At the r²SCAN level, ScSnO2F in P4mm shows a wavenumber of the most intense infrared band of 287 cm⁻¹, an integrated intensity of the strongest infrared absorption band of 1884 km/mol, a combined IR intensity of all vibrational modes of 4456 km/mol and an ωLO,max of 653 cm⁻¹.

According to r²SCAN+U+rVV10, orthorhombic TiOBr in No. 59 has a net magnetization of 0.00 Bohr magnetons per atom.

According to r²SCAN, orthorhombic FeAsP in No. 31 (for T = 600 K) has a cutoff frequency for 50% of the phonon heat transport of 134 cm⁻¹ and a cutoff frequency for 90% of the phonon heat transport of 273 cm⁻¹.

According to r²SCAN + SOC, p-type transport in catangasite (TaGa3Ca3Si2O14) (remark: The holes are so heavy that they may hop rather than move in bands, which the calculation assumes) has a maximum PF/τ at room temperature of 15 ×10¹⁰ W/(m K² s), a maximum PF/τ at 600 K of 15 ×10¹⁰ W/(m K² s) and a maximum PF/τ at 900 K of 14 ×10¹⁰ W/(m K² s).

According to r²SCAN+U, Fe3F8·2H2O in P-1 has an upper limit of the phonon spectrum of 3676 cm⁻¹, a maximum ωLO(Γ) of 3676 cm⁻¹, a ⟨ωph⟩ of 621 cm⁻¹, a Debye temperature from the mean phonon frequency of 1192 K, a largest gap in the vibrational density of states (VDOS) of 1897 cm⁻¹ and a ZPVE of 115.6 meV atom⁻¹.

According to HSE06 + SOC, electrons in half-Heusler ScNiSb in F-43m has a maximum PF/τ at room temperature of 19 ×10¹⁰ W/(m K² s), a maximum PF/τ at 600 K of 50 ×10¹⁰ W/(m K² s) and a maximum PF/τ at 900 K of 84 ×10¹⁰ W/(m K² s).

According to r²SCAN, rhombohedral RhYCa3O6 in No. 167 has a hole Fröhlich parameter αh of 4.71, a binding energy E_pol of a hole polaron of 291 meV, a polaron effective mass mp* (holes) of 14 m₀ and an effective longitudinal optical phonon frequency of 58 meV.

At the r²SCAN+rVV10 level, rhombohedral In2YRbCl6 in No. 146 (remark: has imaginary modes; without LO-TO splitting) shows a top zone-centre optical mode of 267 cm⁻¹.

At the r²SCAN level, hexagonal TaK3F8 in No. 186 (remark: signs depend on the cell's orientation) shows a Pockels tensor component r33 (electronic part) of -0.20 pm/V, a Pockels tensor component r51 (electronic part) of 0.06 pm/V and a Pockels tensor component r13 (electronic part) of 0.06 pm/V.

According to r²SCAN+rVV10, monoclinic TiSe3 in No. 11 (for T = 600 K) has a frequency at which the normalised accumulated lattice thermal conductivity for 100 nm crystallites reaches 50% of 62 cm⁻¹ and a frequency at which the normalised accumulated lattice thermal conductivity for 100 nm crystallites reaches 90% of 116 cm⁻¹.

At the r²SCAN level, rankinite (Ca3Si2O7) (for T = 300 K) shows a cutoff frequency for 50% of the phonon heat transport of 55 cm⁻¹ and a cutoff frequency for 90% of the phonon heat transport of 247 cm⁻¹.

According to r²SCAN + SOC, layered RhLiO2 has an undoped thermopower S at 900 K with relaxation time inversely proportional to the DOS of -984 μV K⁻¹.